First-principles data

When a C atom (in a molecule with no bond to the surface; bonded to H and 2 C) of intact adsorbed acetylacetone (enol) on hydroxylated α-cristobalite SiO2(101) (single silanols, 4.9 OH/nm²) (coverage 0.61 per nm²) is calculated with PBEsol ΔSCF on r²SCAN+rVV10 geometries (remark: its lab check passed, but had no case like this), the C 1s binding energy (referenced to the vacuum level of the adsorbate-free surface, calibrated to one measured line) is 290.38 eV.